Simulation summary

Calculations on Ge2H6Zn (P21/c) with r²SCAN+rVV10 yield an average Ge-site bond length (3 nearest neighbors) of 1.542 Å.